Computed values

Zr4FeRh in P4/mcc / r²SCAN / average atomic basin volume of zirconium from Bader analysis 18.1 Å³ / average atomic basin volume of iron from Bader analysis 20.8 Å³ / average atomic basin volume of rhodium from Bader analysis 23.8 Å³
Fr3MoCl6 in P-31c / r²SCAN+U+rVV10 / average atomic basin volume of francium from Bader analysis 44.1 Å³ / average atomic basin volume of molybdenum from Bader analysis 14.2 Å³ / average atomic basin volume of chlorine from Bader analysis 34.2 Å³